[HSE06+D3(BJ)] SnS2 (Fd-3m) (remark: doubtful: it includes the strain energy of another functional's geometry): energy relative to the 1T phase = 2.73 meV atom⁻¹
[PET-OMat-S (machine-learned potential)] SnSe2 (P63/mmc) (remark: doubtful: it includes the strain energy of another functional's geometry): energy relative to the 1T phase = 214.8 meV atom⁻¹